Simulation summary

With DFT-PBEsol, we obtain for Ir2NiCu5 (No. 12) a mean distance from the Ir site to its 14 nearest neighbours of 2.690 Å.